Simulation summary

According to PBEsol, interstitial O at the coincidence interface of tetragonal MoSi2(110) with O-terminated α-quartz SiO2(0001) (one solute atom per 1.59 nm², matched at 9:7 surface cells, rotated by 19°, SiO2 strained by 4.4% and 4%) (remark: the same calculation in r2SCAN missed its lab check; an idealized interface, with no sites tried inside the SiO2; the partner has distorted; the fracture surfaces are metastable; the conductor would break within itself first; the bare oxygen-rich face may have a lower form) has a Rice-Wang change in the work of separation per solute atom (negative if embrittling) (solute on the MoSi2 fracture surface) of 0.07 eV.